Simulation summary

PdSn (Pnma), r2SCAN structure, axes b < a < c
functional: HSE06 + Boltzmann transport with a constant mean free path
remark: the same calculation in r2SCAN missed its lab check; a component's sign depends on the scattering that is assumed
ordinary weak-field Hall coefficient at 295 K (negative if electron-like) (field along a): 0.240 ×10⁻¹⁰ m³/C
ordinary weak-field Hall coefficient at 295 K (negative if electron-like) (field along b): -4.83 ×10⁻¹⁰ m³/C
ordinary weak-field Hall coefficient at 295 K (negative if electron-like) (field along c): -0.192 ×10⁻¹⁰ m³/C
ordinary weak-field Hall coefficient at 295 K (negative if electron-like) (averaged over directions): -1.59 ×10⁻¹⁰ m³/C

the gas-phase ligand exchange TiBr4 + BCl3 → TiBr3Cl + BBrCl2
functional: PBE0-D3(BJ)//ωB97X-D3(BJ)
remark: not checked against measurements
transition-state enthalpy at 298 K (relative to the separated reactants, singlet path, step 1 of 2): 30.7 kJ/mol

clean Ru(0001), 3-hexyne adsorbed, A = 1.01 nm² per cell
functional: r2SCAN+rVV10
shortest distance from the molecule's C to the surface's Ru: 2.10 Å
elongation of the molecule's most stretched C-C bond on adsorption: 18 %
net Bader charge of the adsorbed molecule: -0.62 e

surface reaction Mo(HCl)(NH)Cl(ads) → Mo(NH)Cl(ads) + HCl(ads) on Mo/N-terminated β-Mo₂N(001)
functional: RPBE//rev-vdW-DF2
remark: only an estimate, as no saddle converged; the top lies below the separated reactants or products
activation barrier from the adsorbed reactant: -0.09 eV

the reaction CHCCHCC* → CHCCH* + C2* on Mo(110)
functional: RPBE//rev-vdW-DF2
remark: not checked against measurements
reaction energy (each species adsorbed separately): -0.43 eV

gaseous CF3SO3H, name: trifluoromethanesulfonic acid
functional: B2GP-PLYP-D3(BJ)//ωB97X-D3(BJ)
remark: an electronic state is unsure
vertical ionization energy: 12.87 eV

ordered Hf₀.₅Zr₀.₅O₂ (Cmmm), Znᵢ, atoms exchanged with reservoirs of the pure elements
functional: rev-vdW-DF2 with HSE06 band edges
remark: a lower state may be missing; not checked against measurements
formation energy with Fermi level in mid gap: 0.88 eV
most stable charge with Fermi level in mid gap: 2 e

gas-phase reaction between VOCl₃ and atomic H yielding VOCl₂ and HCl by abstraction
functional: CCSD(T)//ωB97X-D3(BJ)
remark: the same calculation in ωB97M-V missed its lab check on activation energies; a lower saddle may exist; its basis overbinds saddles with such heavy atoms, so the barrier is probably too low
activation enthalpy at 298 K (from separated reactants, doublet path): 22.7 kJ/mol

monoclinic HfO₂, Oᵢ–Oᵢ, charge +1, spin 1/2, about C1 symmetry, nucleus: Hf with 8 O at 2.08 to 2.26 Å, 2.21 Å from the atom with the most spin
functional: r2SCAN on HSE06 geometries
net spin on the atom (in its Voronoi cell): -0.010 electrons

Si₂Cl₆ on Si-terminated tetragonal MoSi₂(112) with 9.7 preadsorbed O atoms per nm², in-plane cell area 1.24 nm²
functional: rev-vdW-DF2
remark: the surface itself rearranges; the layer rearranges into a lower form than its reference; the search may have missed a lower arrangement of the layer; may include a further rebuilding of the surface
net Bader charge on the adsorbate: 0.03 e
work function change on adsorption: -0.42 eV
highest harmonic wavenumber of the adsorbate: 590 cm-1

bare C54 TiSi₂(001) surface, reaction MoO2Cl2 → MoOCl* + O* + Cl* (in which further bonds part too), A = 1.57 nm² per cell
functional: optB88-vdW//r2SCAN+rVV10
remark: r2SCAN+rVV10 missed its lab check on barriers; a lower path may exist; other bonds change too; the slab has a lower form
activation barrier (from the adsorbed state): 0.27 eV
transition-state energy (relative to the separated reactants): -4.95 eV

As substituting for Si at the Σ5 (210)[001] symmetric tilt grain boundary in diamond-cubic Si, substituting for Si 3.0 Å from the boundary plane, charge 0, one solute atom per 0.99 nm²
functional: r²SCAN
remark: not checked against measurements; a carrier is delocalized, so it depends on the cell's size
segregation energy from a substitutional site in bulk Si (negative if bound): 0.02 eV